Simulation summary

Within r²SCAN, Sr2Rh2Cu3 (C2/m) is found to have an ε″ (interband, 3 eV) of 9.0 and an ε″ (interband, 5 eV) of 4.4.
Within r²SCAN, orthorhombic Ba2PdAg3 (Fmmm) is found to have an ε″ (interband, 3 eV) of 7.3 and an ε″ (interband, 5 eV) of 3.5.
Within r²SCAN, monoclinic Ti6C2O2N (C2/m) is found to have an ε″ (interband, 3 eV) of 7.8 and an ε″ (interband, 5 eV) of 6.8.
Within r²SCAN, tetragonal Mo5NiIr4 (P4/mmm) is found to have an ε″ (interband, 3 eV) of 27 and an ε″ (interband, 5 eV) of 13.
CaInGa4 (P6/mmm) was studied in r²SCAN, where its ε″ (interband, 0.5 eV) equals 120, its ε″ (interband, 0.75 eV) equals 82, its ε″ (interband, 1 eV) equals 80, its ε″ (interband, 1.25 eV) equals 47, its ε″ (interband, 1.5 eV) equals 55 and its ε″ (interband, 2 eV) equals 31.
Within r²SCAN, YMgCo4 (F-43m) is found to have an ε″ (interband, 3 eV) of 9.7 and an ε″ (interband, 5 eV) of 8.2.
hexagonal FeZn3 (P6_3/mmc) was studied in r²SCAN, where its ε″ (interband, 0.5 eV) equals 78, its ε″ (interband, 0.75 eV) equals 59, its ε″ (interband, 1 eV) equals 41, its ε″ (interband, 1.25 eV) equals 38, its ε″ (interband, 1.5 eV) equals 28 and its ε″ (interband, 2 eV) equals 23.
Within r²SCAN, monoclinic Mg8IrGe2 (C2/m) is found to have an ε″ (interband, 0.5 eV) of 31, an ε″ (interband, 0.75 eV) of 19, an ε″ (interband, 1 eV) of 18, an ε″ (interband, 1.25 eV) of 25, an ε″ (interband, 1.5 eV) of 35 and an ε″ (interband, 2 eV) of 31.